Calculations on an O atom (neighbours Ga at 1.88 Å (which has 4 O), Ga at 2.00 Å (5 O), In at 2.18 Å (5 O), In at 2.28 Å (5 O); 2.24 Å from the defect) at an O vacancy (charge 0; the missing O was bonded to 3 In; nearest metals In at 1.7 Å, In at 2.1 Å, In at 2.4 Å, Ga at 2.9 Å and Ga at 3.5 Å) in amorphous InGaZnO4 generated with a cooling rate of 3 K/ps with HSE06 ΔSCF on r2SCAN geometries (remark: not checked against measurements; a learned potential made the glass) yield a core-level O 1s binding-energy shift (relative to its element's mean in the defect-free film) of 0.60 eV.